DFT results

We ran PBEsol on Ti4WMn5 (P4/mmm) and found that its length of lattice vector a is 2.945 Å, its lattice parameter c is 14.76 Å, its ρ is 8.434 g cm⁻³, its average nearest-neighbor distance is 2.541 Å and its minimum interatomic distance is 2.534 Å. When germanium on the gallium site (site 2 of 2) in InGaSe2 (Pmm2) (1 in every 8 substituted) is calculated with r2SCAN+D3(BJ), the length of lattice vector a is 3.916 Å, the unit cell dimension b is 16.52 Å, the lattice parameter c is 6.755 Å, the mean dopant–neighbour distance over the 4 closest atoms is 2.574 Å and the ΔV/V (per-atom volumes) is 0.393 %. When skippenite (Bi2Se2Te) (R-3m) is calculated with rVV10, the length of lattice vector a is 4.326 Å and the lattice parameter c is 29.69 Å. In experiments on it, a = 4.218, c = 29.24 Å (tetradymite type). We ran r²SCAN on MgSc6HfN8 (C2/m) and found that its length of lattice vector a is 10.06 Å, its unit cell dimension b is 4.475 Å and its lattice parameter c is 9.011 Å.